DFT results

a (010)-oriented Ni2GeSi surface in Pmn2_1 (film 16.0 angstroms in thickness) was studied in DFT-LDA (remark: doubtful: it includes the strain energy of another functional's geometry), where its surface energy equals 2.13 J m-2.
The (010) surface plane of BaZrFe4P4 (barium zirconium iron phosphide) in C2/m (film 3.8 angstroms in thickness) was studied in DFT (PBE) (remark: doubtful), where its surface energy equals 1.39 J m-2.
The (001) surface plane of CsI3 (cesium iodide) in Pnma (film 10.5 angstroms in thickness) was studied in MACE-MPA-0 (machine-learned potential), where its surface energy equals 0.07 J m-2.
Within DFT (PBE), the (001) surface plane of AlN (aluminum nitride) in Fm-3m (film 12.2 angstroms in thickness) is found to have a surface energy of 1.33 J m-2.
Within PET-OMat-S (machine-learned potential), the (010) surface of Ge2Sb2Te5 in Cm (12.2 Å film) is found to have a surface energy of 0.07 J m-2.
Within DFT (PBEsol), the (010) surface plane of TaNbP2 (tantalum niobium phosphide) in Imm2 (film 8.3 angstroms in thickness) is found to have a surface energy of 3.04 J m-2.
Within RPBE, a (010)-oriented β-NbNO surface (film 10.0 angstroms in thickness) (remark: doubtful: it includes the strain energy of another functional's geometry) is found to have a surface energy of 2.39 J m-2.
a (110)-oriented intermetallic CoNiAl2 surface in P4/mmm (film 8.2 angstroms in thickness) was studied in DFT (PBE), where its surface energy equals 1.76 J m-2.
Within DFT (PBEsol), the (10-10) surface plane of CdZn2Se3 (cadmium zinc selenide) in P6_3mc (film 7.1 angstroms in thickness) is found to have a surface energy of 0.31 J m-2.
a (100)-oriented cotunnite-type BaH2 surface (film 9.9 angstroms in thickness) was studied in SCAN (remark: doubtful: it includes the strain energy of another functional's geometry), where its surface energy equals 0.44 J m-2.
a (110)-oriented zinc blende BAs surface (film 16.9 angstroms in thickness) was studied in DFT (PBEsol), where its surface energy equals 1.70 J m-2.
a (111)-oriented bcc W surface (film 3.6 angstroms in thickness) was studied in PET-OMAD-S (machine-learned potential), where its surface energy equals 3.70 J m-2. Experimentally, W (Im-3m) has a mean surface energy of 2.8 J/m² (crystal-vapor).